Calculated properties

According to ωB97M-V/SMD//B3LYP-D4, the first transition state for Hf–O bond cleavage in Hf(OH)₃-OHf(OH)₃ (HfO₂ cluster model) by HF in water (no further explicit waters, etchant at 1 mol/L, a path on which the metal first binds the new group; at this point: Hf-F forms and H transfer) has a Wiberg index of the scissile Hf–O bond to the leaving group of 0.86, a charge of the central Hf in Knizia's intrinsic atomic orbital scheme of 1.84 e, an IAO charge q(O) of the leaving atom of -0.85 e and a Wiberg bond index (WBI) for the incipient Hf–F bond of 0.05.